Simulation summary

Q: What does r2SCAN+rVV10 give for Nb2NiS4Se in Cmcm?
A: The V/N is 20.1 A^3/atom.

Q: What does r2SCAN+rVV10 give for C16H48Si8 in P-1?
A: The calculated minimum direct band gap is 3.82 eV.

Q: What does DFT (r2SCAN) give for the La-Pt-Cu compound La2PtCu in Pmc2_1?
A: The reflectance trough wavelength is 440 nm and the R at the reflectance dip is 39 %.

Task: estimate the r2SCAN+U result for TlUCl6 in C2/m.
Answer: E_f -1.72 eV atom⁻¹

Task: estimate the DFT (r2SCAN) result for HgPu2O2 (mercury plutonium oxide) in I4/mmm.
Answer: D(EF) with spin-orbit interaction 0.70 per eV per atom

Task: estimate the DFT (r2SCAN) result for La3NiAu in C2/m.
Answer: mean La Bader volume 28.1 Å³, mean Ni Bader volume 21.6 Å³ and mean Au Bader volume 34.6 Å³

Q: What does DFT (r2SCAN) give for Na4Pm3PuS8 (sodium promethium plutonium sulfide) in R-3m (remark: 4f levels left out)?
A: The energy above the convex hull is 0.0 meV per atom, the ρ_calc is 4.44 g/cm3 and the total moment (4f moments not included) is 5 μB per formula unit.

Q: What does DFT (r2SCAN) give for Y2PdGa6 in Fm-3m?
A: The ε2^inter(3 eV) is 20 and the ε2^inter(5 eV) is 9.6.

Task: estimate the hybrid DFT (HSE06) result for BaCoPaO5 (barium cobalt protactinium oxide) in C2/c.
Answer: calculated minimum direct band gap 3.03 eV and calculated band gap in the presence of spin-orbit coupling 2.96 eV

Q: What does r2SCAN+U give for Ba2LaUO6 (barium lanthanum uranium oxide) in R-3?
A: The energy above the convex hull is 0.0 meV per atom and the ρ_calc is 7.03 g/cm3.

Task: estimate the DFT (r2SCAN) result for the V-Mo compound V7Mo2 in C2/m.
Answer: elastic stiffness constant C46 -4.1 GPa

Task: estimate the r2SCAN shifted to the HSE06 gap result for PbPuTiO6 (lead plutonium titanium oxide) in P-31c.
Answer: n⊥c (λ = 589 nm) 2.58 and refractive index for 589 nm light polarised parallel to the c-axis 2.24